DFT results

## cobalt metavanadate (CoV₂O₆) [I4/mmm, no. 139]
r²SCAN results
mass per unit volume: 1.78 g/cm^3
decomposition energy (negative if stable): 27 meV atom⁻¹
crystal binding energy relative to isolated atoms: 5.67 eV/atom

## CrTl₂NaCl₆ [P3̄m1, no. 164]
r2SCAN+rVV10 results
ΔH_f: -1.6 eV/atom

## IrPdF₈ [P42₁2, no. 90]
PBE results
cell volume per atom: 21 Å³/atom

## RbFeS2 [C2/c]
r²SCAN results
magnetic moment per atom: 0.0 Bohr magnetons per atom